Task: estimate the DFT (PBE) result for LuYAu<sub>2</sub>Bi<sub>4</sub> [P4mm].
Answer: DOS within ~0.2 eV of E<sub>F</sub> 0.433 states/eV per atom

Task: estimate the DFT-LDA result for beta-FeTe.
Answer: DOS within ~0.2 eV of E<sub>F</sub> 1.094 states/eV per atom, mean magnitude of the group velocity on the Fermi surface 2.403 10⁵ m/s, spin polarization near the Fermi level -44.11 % and maximum local spin moment 1.381 Bohr magnetons
In the lab, FeTe (P4/nmm) shows an ordered moment of 2 μB (for Fe, approximate value, slight excess Fe, neutron diffraction).

Task: estimate the DFT (PBEsol) result for LaCuAl<sub>3</sub> [I4mm].
Answer: DOS within ~0.2 eV of E<sub>F</sub> 0.277 states/eV per atom

Q: What does DFT (PBEsol) give for a two-dimensional crystal of HfPtSeSTe<sub>2</sub> (on the lattice of HfZrSeSTe2)?
A: The DOS within ~0.2 eV of E<sub>F</sub> is 0.269 states/eV per atom.